Formula, Case, Theory, Result
wurtzite GaN alloyed with Lu at 8.33% of the cation sites, "(0001) layer under equibiaxial strain of +2%, one Ga₄₄Lu₄N₄₈ special quasi-random cell, domain-wall-free polarity inversion through the h-BN-like layered structure", r²SCAN+rVV10, transition-state volume per cation 22.70 Å^3; c/a ratio in the transition-state geometry 1.478; calculated band gap Eg (at the transition state) 1.96 eV
zinc blende GaN co-doped with 25% Zn and 25% Ti on the cation sites, "0 GPa, Ga₂₄Zn₁₂Ti₁₂N₄₈ quasirandom supercell, single configuration", r²SCAN+rVV10, volume/cation 23.32 Å^3
Hf₀.₅Zr₀.₅O₂ in the orthorhombic Pbcn structure with 6.25% Sn substitution on the cation sublattice, "0 GPa, Hf₁₅Zr₁₅Sn₂O₆₄ quasirandom supercell, single configuration", r²SCAN+rVV10, volume/cation 36.56 Å^3
"orthorhombic HfO₂ (Pbcn, nonpolar) with cation substitution levels of 3.12% Gd and 3.12% Sc and a compensating O-site vacancy fraction of 1.56%", "0 GPa, Hf₃₀GdScO₆₃ quasirandom supercell, single configuration", r²SCAN+rVV10, volume/cation 36.16 Å^3